At the HSE06 hybrid DFT level, Sr3MgRu2O9 [P2_1/c] shows a calculated minimum direct band gap of 2.57 eV.

At the HSE06 hybrid DFT level, ordered Rb0.25Na0.75CaCl3 [Im-3] shows a calculated minimum direct band gap of 6.80 eV and a calculated SOC-corrected band gap of 6.76 eV.

According to r2SCAN+U, Cs2CeCo2O6 [R-3m] has a calculated minimum direct band gap of 2.06 eV.

According to HSE06 hybrid DFT, Y2SnTe4 [C2/m] has a calculated minimum direct band gap of 1.41 eV, a calculated SOC-corrected band gap of 0.77 eV and a calculated SOC-corrected minimum direct gap of 1.32 eV.

According to HSE06 hybrid DFT, ZrMo2O8 [Pmn21] has a calculated minimum direct band gap of 4.78 eV and a calculated SOC-corrected band gap of 4.63 eV.

According to r2SCAN+rVV10, C7H7ClCuNO [P21/c] has a calculated minimum direct band gap of 1.25 eV.

At the HSE06 hybrid DFT level, KGdThTe6 [Amm2] shows a calculated minimum direct band gap of 0.64 eV.

According to HSE06 hybrid DFT, La2MnFeO6 [C2/m] has a calculated minimum direct band gap of 2.53 eV.